gamma-indium monoselenide in R3m, #160, Se-site Sb (Sb_{Se}), Wyckoff 3a site, 3-fold coordinated by In, mean neighbour distance 2.65 Å | DD-RSH-CAM (remark: this charge state isn't settled) | distance from the Sb atom to its nearest neighbour, In (charge 0): 2.77 Å | displacement of the Sb atom from the lattice site (charge 0): 0.32 Å | distance from the Sb atom to its nearest neighbour, In (charge -1): 2.77 Å | displacement of the Sb atom from the lattice site (charge -1): 0.41 Å